the gas-phase reaction ZrCl4(CO) → ZrCl4 + CO by PBE0-D3(BJ) -> Zr-C distance to the leaving ligand in the reactant 2.576 Å, total Wiberg-Mayer bond order to the leaving ligand 0.28, relaxed force constant of the bond that breaks 37 N/m, Bader charge on the leaving ligand in the reactant 0.01 e, electronic dissociation energy to unrelaxed fragments 44 kJ/mol
gas-phase reaction Zr(tBu)(NMe2)3 → Zr(NMe2)3 + tBu by PBE0-D3(BJ) -> Zr-C distance to the leaving ligand in the reactant 2.288 Å, total Wiberg-Mayer bond order to the leaving ligand 0.70, relaxed force constant of the bond that breaks 152 N/m, Bader charge on the leaving ligand in the reactant -0.57 e, electronic dissociation energy to unrelaxed fragments 300 kJ/mol